First-principles data

| Formula | Space group | Functional | Remark | ΔH<sub>mix</sub> relative to Y<sub>2</sub>NiGa (P4/mmm) and Y<sub>2</sub>NiAl (P4/mmm) [meV/atom] |
|---|---|---|---|---|
| Y<sub>4</sub>Ni<sub>2</sub>AlGa | P4/mmm | DFT (LDA) | doubtful: it includes the strain energy of another functional's geometry | 5.276 |